Task: estimate the DFT (r2SCAN) result for monoclinic Cu3SiO5 (space group P21/m).
Answer: V/N 11.1 Å3/atom